At the DFT (r2SCAN) level, Ca2WInO6 in Fm-3m, No. 225 (under 2 GPa) (remark: doubtful: the average over energy may be far from the value at the Fermi level itself, and can even change the other way) shows a DOS within ~0.2 eV of EF of 0.723 states/eV per atom.